First-principles data

collision-limit rate theory on ωB97M-V//ωB97X-D3(BJ) predicts that the abstraction (PhEt)Ru(C4H6) + Br → Ru(cyclo[C(CH2CH2)CHCHCHCHCH])(CH2CHCHCH2) + HBr in the gas phase (PhEt: ethylbenzene) (remark: not checked against measurements; no saddle was found, and the real rate may be far lower; the pair may be trapped as a complex) has a log10 of an upper bound on the reaction probability per collision (100 °C, high-pressure limit) of -7.4, a log10 of an upper bound on the reaction probability per collision (200 °C, high-pressure limit) of -5.5, a log10 of an upper bound on the reaction probability per collision (300 °C, high-pressure limit) of -4.2 and a log10 of an upper bound on the reaction probability per collision (400 °C, high-pressure limit) of -3.3.